crystal & system & theory & remark & result \\
\hline
α-cristobalite SiO2(101) with 4.9 single silanols per nm² & C atom (in C2H4O; bonded to 3 H and C) of reacted MeCHO (turned into C2H5O2 (with OH from the slab, on Si)), coverage 0.61 per nm² & HSE06 ΔSCF on r2SCAN+rVV10 geometries & not checked against measurements; other products may be lower & core-level C 1s binding-energy shift (relative to C bonded to 3 H and C in gaseous MeCHO) -0.89 eV \\
clean (100)-oriented TiN surface & C atom (bonded to H and 2 N; C-N 1.33 to 1.35 Å) of intact adsorbed 1,2,4-triazole, θ = 0.86 nm⁻² & r2SCAN ΔSCF on r2SCAN+rVV10 geometries & not checked against measurements & core-level C 1s binding-energy shift (relative to C bonded to H and 2 N in gaseous triazole, 1.32 and 1.36 Å from its heavy neighbours, after adding the adsorbate-free surface's work function) -2.89 eV; initial-state part of the C 1s shift (relative to C bonded to H and 2 N in gaseous triazole, 1.32 and 1.36 Å from its heavy neighbours, after adding the adsorbate-free surface's work function) 0.61 eV; final-state (screening) part of the C 1s shift (relative to C bonded to H and 2 N in gaseous triazole, 1.32 and 1.36 Å from its heavy neighbours, after adding the adsorbate-free surface's work function) -3.50 eV \\
clean Si(100)-p(2×2) with buckled dimers & C atom (in C3H9Si; bonded to 3 H and Si; one of 3 alike) of the adsorbed product of the step SiMe3(NMe2) → SiMe3* + NMe2*, θ = 0.85 nm⁻² & PBEsol ΔSCF on r2SCAN+rVV10 geometries & not checked against measurements; the product may have lower forms & C 1s core-level shift relative to C bonded to 3 H and one Si in gas-phase SiMe3(NMe2) -0.54 eV \\
surface-fluorinated (-111)-oriented monoclinic HfO2 (fluorine areal density 18.3 nm⁻²) & C atom (in C2H6In; bonded to 3 H and In; one of 2 alike) of reacted InMe3 (split into C2H6In (on F) and CH3 (on Hf)), θ = 0.76 nm⁻² & r2SCAN ΔSCF on r2SCAN+rVV10 geometries & not checked against measurements; the surface is metastable, as it has a lower form; other products may be lower & C 1s core-level shift (CLS) referenced to C with 3 H and one In as bonded neighbors in the free TMIn molecule 1.09 eV; initial-state part of the C 1s shift (relative to C bonded to 3 H and In in gaseous InMe3) 1.99 eV; final-state (screening) part of the C 1s shift (relative to C bonded to 3 H and In in gaseous InMe3) -0.90 eV \\
bare NiSi(010), in the setting Pnma, whose b is the shortest axis & C atom (bonded to 3 H, and to Ni of the surface) of intact adsorbed InMe3, coverage 0.89 per nm² & r2SCAN ΔSCF on r2SCAN+rVV10 geometries & not checked against measurements; the thin slab distorts; the surface is metastable, as it has a lower form; partly dissociated, with a bond stretched by over 18%; at best metastable, as a reacted form is lower & shift in carbon 1s binding energy from that of carbon bonded to 3 H and In in trimethylindium vapour, on adding the work function of the surface without the adsorbate -1.58 eV; initial-state part of the C 1s shift (relative to C bonded to 3 H and In in gaseous InMe3, after adding the adsorbate-free surface's work function) 0.92 eV; final-state (screening) part of the C 1s shift (relative to C bonded to 3 H and In in gaseous InMe3, after adding the adsorbate-free surface's work function) -2.50 eV \\
SiO2 on the polar faces of 4H-SiC (model 3) & C atom (bonded to 1 O at 1.48 Å and 3 Si at 1.89 to 1.91 Å; 3.2 Å from the defect's centre; 0.8 Å into the 4H-SiC from the interface at the C face (000-1) of 4H-SiC) at a C dangling bond (backed by three Si) with added F (charge 0; at the interface at the C face (000-1) of 4H-SiC) in a stack & HSE06 ΔSCF & atoms' shifts narrowly missed their lab check; one small model of the interface & C 1s core-level shift (CLS) referenced to the average binding energy inside the 4H-SiC with the defect absent 1.71 eV \\
clean (0001) face of Al2O3 in the alpha phase & C atom (in C2H5; bonded to 2 H and C, and to Al of the surface) of reacted ZnEt2 (split into C2H5Zn (on O) and C2H5 (on Al)), θ = 0.73 nm⁻² & r2SCAN ΔSCF on r2SCAN+rVV10 geometries & not checked against measurements; other products may be lower & core-level C 1s binding-energy shift (relative to C bonded to 2 H, C and Zn in gaseous ZnEt2) -1.72 eV; initial-state part of the C 1s shift (relative to C bonded to 2 H, C and Zn in gaseous ZnEt2) -1.00 eV; final-state (screening) part of the C 1s shift (relative to C bonded to 2 H, C and Zn in gaseous ZnEt2) -0.72 eV \\
adsorbate-free Ru(0001) & C atom (bonded to 3 H and N; one of 6 alike) of intact adsorbed Al(NMe2)3, θ = 0.99 nm⁻² & RPBE ΔSCF on r2SCAN+rVV10 geometries & not checked against measurements & core-level C 1s binding-energy shift (relative to C bonded to 3 H and N in gaseous Al(NMe2)3, after adding the adsorbate-free surface's work function) -0.71 eV \\
Mo(110) with half a monolayer of O adsorbed at three-fold hollows in a (2×1) pattern & C atom (bonded to 3 H and Al; one of 2 alike) of intact adsorbed AlMe2Cl, θ = 0.89 nm⁻² & PBEsol ΔSCF on r2SCAN+rVV10 geometries & not checked against measurements; at best metastable, as a reacted form is lower & C 1s binding energy shift relative to C bonded to 3 H and Al in gas-phase AlMe2Cl, with the work function of the adsorbate-free surface added -1.46 eV \\
amorphous InGaZnO4 surface at a coverage of 6.9 OH per nm² & C atom (bonded to 2 C and N) of intact adsorbed aniline, θ = 0.86 nm⁻² & r2SCAN ΔSCF on r2SCAN+rVV10 geometries & not checked against measurements; one small patch, and a learned potential made the glass; the surface is metastable, as it has a lower form & C 1s CLS (ref. C bonded to N and 2 C in gaseous aniline) -0.28 eV; initial-state part of the C 1s shift (relative to C bonded to N and 2 C in gaseous aniline) 0.88 eV; final-state (screening) part of the C 1s shift (relative to C bonded to N and 2 C in gaseous aniline) -1.16 eV \\
bare β-Si3N4(0001) & C atom (in C2H5S; bonded to 2 H, C and S) of reacted EtSH (split into C2H5S (on N and Si) and H (on Si)), coverage 0.67 per nm² & HSE06 ΔSCF on r2SCAN+rVV10 geometries & not checked against measurements; the surface is metastable, as it has a lower form; other products may be lower & core-level C 1s binding-energy shift (relative to C bonded to 2 H, C and S in gaseous EtSH) -0.54 eV \\
pristine C54 TiSi2(001) & C atom (in C4F5; bonded to 2 C, and to Ti of the surface) of reacted octafluorocyclobutane (split into F (on Ti), C4F5 (on Ti) and 2 × F (on Si and Ti)), θ = 0.64 nm⁻² & PBEsol ΔSCF on r2SCAN+rVV10 geometries & not checked against measurements; the thin slab distorts; the surface is metastable, as it has a lower form; other products may be lower & core-level C 1s binding-energy shift (relative to C bonded to 2 F and 2 C in gaseous C4F8, after adding the adsorbate-free surface's work function) -9.59 eV \\